When Pnma LaCrO3(100) on Pnma LaGaO3(100) is calculated with r²SCAN+rVV10, the work of separation is 3.42 J/m², the minimum atom–atom distance between film and substrate is 1.97 angstrom and the interface dipole Δ is -0.284 eV.

When tetragonal LaOBr(001) on cubic GaAs(110) is calculated with r²SCAN+rVV10, the work of separation is 0.171 J/m², the minimum atom–atom distance between film and substrate is 3.47 angstrom and the interface dipole Δ is -0.0341 eV.

When rhombohedral Sb2Te3(0001) on monoclinic BiVO4(010) is calculated with r²SCAN+rVV10, the work of separation is 0.322 J/m², the minimum atom–atom distance between film and substrate is 3.12 angstrom and the interface dipole Δ is -0.486 eV.

When fcc Cu(111) on cubic BaF2(110), fit 3 is calculated with r²SCAN+rVV10 (remark: this method failed a lab check: work of separation), the work of separation is 0.388 J/m².